Computed values

PBEsol on r2SCAN geometries gives an added In atom in a-Y2O3 (q = +1 e, averaged over the simulation cells) (remark: not checked against measurements; a learned potential made the glass) a barrier to migrate 10 Å from its lowest site of 3.53 eV.
PBEsol ΔSCF on r2SCAN geometries gives the N_O–Sc_Hf center in HfZrO4 (Pc) (polar orthorhombic phase, Hf and Zr in alternate (001) planes, charge +2, on the O site with 2 Hf at 2.04 to 2.13 Å and 1 Zr at 2.17 Å, atom: O with 1 N at 1.47 Å, 1 Sc at 2.12 Å, 1 Zr at 2.31 Å and 1 Hf at 2.64 Å, 1.5 Å from the defect) (remark: such values missed their lab check) a core-level O 1s binding-energy shift (relative to the same site in the perfect crystal) of 2.17 eV and a core-level O 1s binding-energy shift (relative to the mean over O's sites in the perfect crystal) of 1.95 eV.